DFT results

- In2BNAs2 [Cm, No. 8]: r2SCAN density of states N(E) averaged over approximately E_F ± 0.2 eV 0.057 states/eV per atom
- HfNi4Pt [F-43m, No. 216]: LDA density of states N(E) averaged over approximately E_F ± 0.2 eV 1.015 states/eV per atom
- Ge5C3 [P-4m2]: r2SCAN density of states N(E) averaged over approximately E_F ± 0.2 eV 0.225 states/eV per atom
- Nb2TaRh [P4/mmm, No. 123]: LAK density of states N(E) averaged over approximately E_F ± 0.2 eV 0.903 states/eV per atom, Fermi-surface average of v_F 3.731 10⁵ m/s